| crystal | symmetry | theory | root-mean-square Fermi speed ⟨v_F²⟩^(1/2) [10⁵ m/s] | a-axis plasma energy ħω_p [eV] | plasma frequency along the b axis [eV] | ħω_p,c [eV] |
|---|---|---|---|---|---|---|
| Zr2Ta4Ni6Al | R-3m | r²SCAN | 2.34 | 3.01 | 3.01 | 2.36 |
| L10 MnIr | P4/mmm | r²SCAN | 5.43 | 5.55 | 5.55 | 4.18 |
| Ni4W3Ta2 | I4mm | r²SCAN | 3.10 | 3.39 | 3.39 | 2.49 |
| Al2Ac | Imma | r²SCAN | 4.24 | 2.82 | 2.71 | 3.08 |